When a neutral B atom on In's site in H-terminated InP(001)-(2×2) (1 H atom per dimer, A_cell = 1.39 nm²) is calculated with RPBE//r2SCAN+rVV10 (remark: r2SCAN+rVV10 missed its lab check), the segregation energy from the tenth atomic layer to the second atomic layer (negative if favourable) is -0.34 eV, the segregation energy from the tenth atomic layer to the fourth atomic layer (negative if favourable) is -0.63 eV, the segregation energy from the tenth atomic layer to the sixth atomic layer (negative if favourable) is -0.03 eV and the segregation energy from the tenth atomic layer to the eighth atomic layer (negative if favourable) is -0.14 eV.
We ran r2SCAN+rVV10//rev-vdW-DF2 on the reaction Rh(hfac)(CO)2* → Rh(CO)2* + hfac* on Rh(211) precovered with 5.6 Al per nm² (1.78 nm² cell, hfac: hexafluoroacetylacetonate) (remark: the same calculation in rev-vdW-DF2 missed its lab check on clean surfaces' barriers; the slab's lower magnetic state isn't used; DFT didn't follow the whole path) and found that its energy of the transition state relative to the gas-phase reactant is -4.12 eV.
We ran transition-state theory with Eckart tunneling on ωB97M-V//ωB97X-D3(BJ) on the reaction of Pt(CH₃O)₂F₄ with CH₃OH to form Pt(CH₃O)₃F₃ and HF in the gas phase (remark: this method missed its lab check on rates; strong spin-orbit coupling is left out) and found that its log10 of the rate constant in cm³ molecule⁻¹ s⁻¹ (100 °C, high-pressure limit) is -20.8, its log10 of the rate constant in cm³ molecule⁻¹ s⁻¹ (200 °C, high-pressure limit) is -19.3, its log10 of the rate constant in cm³ molecule⁻¹ s⁻¹ (300 °C, high-pressure limit) is -18.2 and its log10 of the rate constant in cm³ molecule⁻¹ s⁻¹ (400 °C, high-pressure limit) is -17.5.
We ran LDA on PBEsol geometries on amorphous-phase Ru₇₂W₁₈N₁₀ (generated by melt quenching) (remark: a learned potential made the glass) and found that its density of states at the Fermi level is 0.85 states/(eV atom).
We ran r2SCAN+rVV10 on the band of the umbrella of CH3 bonded to C (mixed with the bend of CH bonded to two C and Ru; C-C stretch of CH bonded to two C and Ru; 2 modes per cell) at the reacting site before the step O-Ru(EtCp)* + N2H4 → O-Ru(NHNH2)* + EtCpH (earlier: Ru(EtCp)(dmpd) binds at O-H and loses dmpd as Hdmpd; dmpd = 2,4-dimethylpentadienyl) on hydroxylated α-cristobalite SiO₂(101) (single silanols, 4.9 OH/nm²) (A_cell = 1.6 nm²) (remark: not checked against measurements) and found that its infrared intensity (per cell, field normal to the surface) is 0.1 km/mol.
When the band of the Hf-O stretch of O bonded to C and Hf (mixed with the O-C stretch of CH3 bonded to O; 2 modes per cell) at the reacting site after the step Si-H* + Hf(OMe)4 → Si-Hf(OMe)3* + MeOH on Si(100)-(2×1), with one H on each dimer atom (1.2 nm² cell) is calculated with PBEsol (remark: the product may have lower forms), the mean length of the stretching bonds is 1.902 Å.
When N₂ on an otherwise clean Pt(111) surface (molecular adsorbate, areal density 0.94 nm⁻²) is calculated with vdW-DF2, the shortest bond from adsorbate N to surface Pt is 2.07 Å.
We ran PBEsol on the band of the bend of OH bonded to Ga (the lower in wavenumber of 2 such; one mode per cell) at the reacting site before the step O-H* + Si(OEt)4 → O-Si(OEt)3* + EtOH on amorphous InGaZnO4 with 6.9 OH per nm² (1.2 nm² cell) (remark: not checked against measurements; one small patch, and a learned potential made the glass; rough, from few k-points) and found that its infrared intensity (per cell, summed over both in-plane directions) is 71 km/mol.
We ran r²SCAN on antipolar orthorhombic (Pbca) ZrO2 with Zn on 3.12% of the cation sites and compensating vacancies on 1.56% of the O sites (clamped to the polar phase's (001) plane at -2% biaxial strain, in its own lowest orientation, one quasi-random Zr31ZnO63 cell) (remark: not checked against measurements) and found that its shortest edge of the pseudocubic cell is 4.968 Å, its middle edge of the pseudocubic cell is 5.174 Å and its longest edge of the pseudocubic cell is 5.271 Å.
When Mn_Hf in zircon-type hafnium(IV) silicate (μ_tot(q = +2) = 5 μB, μ_tot(q = +1) = 4 μB) is calculated with HSE06 (remark: the spin is unsure; such energies were too low in their lab check), the vertical emission energy if radiative (electron capture at charge +2) is 5.28 eV and the vertical photoionization energy (hole release from charge +2) is 1.96 eV.
We ran r2SCAN + harmonic transition-state theory on near-interface oxygen vacancy in a-La₂O₃/a-SiO₂ (5.9 Å into the amorphous SiO2 from interface 1, total charge 0, reaction: Si-Si + H2 → Si-H + H-Si) (remark: one path at one site in one model; only H's modes are counted; no tunnelling; not checked against measurements) and found that its kinetic isotope effect on the forward rate, hydrogen over deuterium (at 125 °C) is 1.6, its kinetic isotope effect on the forward rate, hydrogen over deuterium (at 400 °C) is 1.9, its kinetic isotope effect on the reverse rate, hydrogen over deuterium (at 125 °C) is 2.7 and its kinetic isotope effect on the reverse rate, hydrogen over deuterium (at 400 °C) is 1.9.
When a Ru atom (in O4Ru; bonded to 4 O) of reacted RuO4 (inserted into a surface bond) on 2×1-reconstructed Ge(100) slab with both atoms of every dimer singly Cl-terminated (adsorbate coverage of 0.78 per nm²) is calculated with r2SCAN on r2SCAN+rVV10 geometries (remark: other products may be lower), the Bader charge of Ru (ground state) is 1.50 e.